First-principles data

crystal  case  functional  minimum Ir–Ir bond length [angstrom]  maximum Ir–Ir bond length [angstrom]  substrate–adsorbate bond distance d(Ir–N) [angstrom]
pristine iridium (111) substrate  surface Ir atom (bonded to 9 Ir, and to N of the adsorbate; 0.2 Å above the adsorbate-free surface's top heavy atom; one of 2 alike) beside intact adsorbed Zr(NMe2)4, adsorbed at an areal density of 0.98/nm²  r²SCAN+rVV10  2.73  2.80  2.12